Computed values

compound	symmetry	case	method	remark	result
TiMoCu	P4/nmm	-	r2SCAN+D3(BJ)	-	N(E) within ~0.2 eV of E_F 0.477 states/eV per atom
As1 Au1 Te1	#8	(010) facet, 8.0 Å thick film	DFT-HSE06	-	N(E) within ~0.2 eV of E_F 0.260 states/eV per atom
Hf1 Sc2 Zn6	#191	(101̄0) facet, 12.9 Å thick film	r2SCAN+SOC	-	N(E) within ~0.2 eV of E_F 0.822 states/eV per atom
Al1 Pt6 Y2	-	(001) slab, slab thickness of about 12 Å, surface indexed in the ordered cell	DFT-r2SCAN	-	N(E) within ~0.2 eV of E_F 0.435 states/eV per atom
IrPd3	I4/mmm	(100) surface, 5.8 Å film	DFT-HSE06	-	N(E) within ~0.2 eV of E_F 0.864 states/eV per atom
Cr1 Mn1 V4	#123	-	DFT-HSE06	-	N(E) within ~0.2 eV of E_F 0.579 states/eV per atom
Co3 Ni1	#166	(112̄0) facet, 4.9 Å thick film	DFT-r2SCAN	-	N(E) within ~0.2 eV of E_F 0.859 states/eV per atom; spin polarization near E_F -63.12 %; maximum site-projected spin moment 2.063 Bohr magnetons
Ta1 Ti2	#191	(101̄1) facet, 9.1 Å thick film	DFT-PBEsol	doubtful: the cells may differ in a second way, such as a distortion that only some of them made, so their differences needn't come from the stated change	N(E) within ~0.2 eV of E_F 1.848 states/eV per atom